Computed values

Compound, Symmetry, System, Functional, Electron work function [eV]
Fe6GaGe, P4/mmm, "(100) surface, ending in Fe2GaGe over 4 Fe", r²SCAN, 4.58